{"formula": "In2Al2N3Sb", "sg": "Pmm2", "xc": "TM", "electronic DOS in a window of about ±0.2 eV centered on the Fermi energy [states/eV per atom]": 0.196}
{"formula": "CaC2-type YC2", "case": "+2% biaxial strain in the (001) plane, other dimensions held", "xc": "SOGGA", "remark": "without LO-TO splitting", "maximum zone-center phonon frequency (no LO-TO splitting) [cm^-1]": 1641}
{"formula": "C2INO", "sg": "P-1, no. 2", "xc": "HSE06+D3", "calculated direct band gap [eV]": 3.557}
{"formula": "TiPt5", "sg": "Cmmm, no. 65", "xc": "r2SCAN+SOC", "ΔEf [eV per atom]": -0.64}
{"formula": "AlMoSiN", "sg": "P63mc, no. 186", "xc": "DFT-r2SCAN", "mass per unit volume [g/cc]": 5.727, "avg. NN distance rNN [Å]": 2.207, "lattice parameter a [Å]": 2.803, "unit-cell parameter c [Å]": 14.06, "average nearest-neighbor distance at the 3-coordinate Mo site [Å]": 2.366}
{"formula": "Ba2SrCaS4", "sg": "Cmmm, no. 65", "xc": "DFT-HSE06", "calculated direct band gap [eV]": 3.218}
{"formula": "ZnHfSiO5", "sg": "C2/c, no. 15", "xc": "DFT-r2SCAN", "volume per atom [Å³/atom]": 12.9}
{"formula": "Sc4PdNi2Cu", "sg": "R-3m", "xc": "MACE-MPA-0 (machine-learned potential)", "wavenumber of the lowest-lying optical phonon at the Brillouin zone centre (negative if imaginary) [cm^-1]": 73.00}